When tin sesquiselenide (Pnma) is calculated with HSE06, the calculated minimum vertical gap between the valence and conduction bands is 1.25 eV, the calculated E$_g$ (with SOC) is 0.98 eV and the calculated direct gap E$_g$,dir with spin-orbit coupling included is 1.23 eV.

When ScVFe$_4$ (F-43m) is calculated with r2SCAN, the slope of ln(magnetic moment) vs. ln(volume) is 0.94 and the bulk modulus under hydrostatic loading is 128 GPa.

When NaPdUSe$_3$ (Cmcm) is calculated with r2SCAN shifted to the HSE06 gap, the calculated blueshift of the absorption onset from the bandgap is 0.32 eV, the photon energy at which the direct absorption coefficient reaches 10 μm⁻¹ is 0.99 eV, the direct absorption coefficient at 589 nm is 17 per μm and the ideal solar cell efficiency η (thickness L = 0.5 μm, direct absorption) is 13.2 %.

When LaPtCrO$_6$ (P-31c) is calculated with r2SCAN, the 3d orbital population per Cr atom (occupied states) is 3.9, the VBM-referenced center of mass of the occupied Cr 3d partial DOS is -3.49 eV, the 2p orbital population per O atom (occupied states) is 4.8 and the VBM-referenced center of mass of the occupied O 2p partial DOS is -3.48 eV.

We ran r2SCAN on Ba$_3$Sr$_3$Pd$_4$ (Amm2) and found that its lightness (L*) is 76, its CIELAB a* is -6, its colour coordinate b* is 5 and its chroma (C*$_{ab}$) is 8.

When Hf4SiN3 (P63/mmc) is calculated with r2SCAN, the interband contribution to ε$_2$ at 3 eV is 6.0 and the interband contribution to ε$_2$ at 5 eV is 5.0.

When Ni$_9$InSi$_2$ (P4/mmm) is calculated with r2SCAN, the total magnetic moment per atom is 0.11 μ_B/atom.

When Ba3SrY2Sb2O12 (R3) is calculated with r2SCAN shifted to the HSE06 gap, the RI at 589 nm (polarization ⊥ c) is 1.95 and the n (E ∥ c, λ = 589 nm) is 1.94.

We ran r2SCAN on the 119Sn Mössbauer spectrum of ScNiSn$_2$ (Cmcm) and found that its δ$_{IS}$ (Sn, rel. to CaSnO$_3$ or SnO$_2$) is 1.89 mm/s, its quadrupole splitting ΔE$_Q$ of Sn is -1.38 mm/s, its zz component of the Sn electric-field-gradient tensor in its principal axis system is 15.8 ×10²¹ V/m² and its EFG asymmetry parameter η at the Sn site is 0.57.

We ran r2SCAN+rVV10 on BaSrSb (F-43m) and found that its nearest-neighbour bond length d(Ba–Sb) is 3.47 Å and its nearest-neighbour bond length d(Sr–Sb) is 3.47 Å.

We ran r2SCAN on ZnScInTe$_3$ (Pnma) and found that its r2SCAN E$_g$ w/o SOC is 0.82 eV.

When Rb$_3$LaTm$_2$S$_6$ (C2/m) is calculated with r2SCAN+rVV10, the electron effective mass m$_e$* along the b direction is 0.54 m0, the m$_n$* at 4° to the bc-plane normal is 0.57 m0 and the effective mass m$_n$* for electrons 4° away from the c axis is 0.68 m0.

When antiperovskite Sr$_3$PbO (Pm-3m) is calculated with r2SCAN+rVV10, the nearest-neighbour bond length d(Sr–O) is 2.57 Å and the nearest-neighbour bond length d(Sr–Pb) is 3.63 Å.

We ran r2SCAN on Ca$_6$Mg$_3$Ag (P2$_1$/m) and found that its ⟨q$_{Bader}$⟩(Ca) is 1.16 e, its ⟨q$_{Bader}$⟩(Mg) is -1.59 e and its ⟨q$_{Bader}$⟩(Ag) is -2.21 e.

We ran r2SCAN on CaAu (Cmcm) and found that its electronic density of states N(E$_F$) with SO coupling is 0.69 per eV per atom.

When VNiPd$_2$ (I4/mmm) is calculated with r2SCAN (remark: metallic, and in good metals electrons carry most of the heat), the ratio of bulk modulus to shear modulus is 2.13, the longitudinal elastic wave velocity (v$_l$) is 5.60 km/s, the v$_t$ is 3.01 km/s, the average speed of sound is 3.36 km/s, the Debye temperature θ$_D$ is 422 K and the κ$_{min}$ is 1.2 W/(m K).